Computed values

1. Pd5Ni (P4/mmm, #123): SevenNet-0 (machine-learned potential) enthalpy of formation 0.01 eV per atom
2. CsRb3Mg4Bi4 (I4mm): DFT-PBEsol hole effective mass (harmonic mean over directions) 0.393 m₀, Hill shear modulus 11.68 GPa, VRH Young's modulus 29.04 GPa, Γ-point frequency of the computational cell's topmost phonon branch 240.4 1/cm, excess enthalpy over a mechanical mixture of P4/nmm CsMgBi and P4/nmm RbMgBi 1.708 meV/atom, ν (Hill average) 0.243
3. BaSr2Te3 (P-3m1, #164): r²SCAN50 calculated band gap 4.48 eV
4. Ta4Nb (R-3m, #166): DFT-PBEsol volume per atom 17.6 Å³ per atom
5. MgMnSi (P4/nmm, #129): DFT-HSE06 calculated band gap 0.00 eV
6. Rb3La3S3Te2Se (Cm): DFT-r2SCAN hole effective mass (harmonic mean over directions) 0.775 m₀
7. BePbZn2S4 (I-42m, #121): AK13 me* 0.39 m₀
8. La3CaAu (Pm-3m): MACE-MPA-0 (machine-learned potential) Hill shear modulus 10.04 GPa, VRH Young's modulus 27.45 GPa, stiffness matrix element C11 51.59 GPa, stiffness matrix element C12 25.74 GPa, stiffness matrix element C44 8.48 GPa, ν (Hill average) 0.367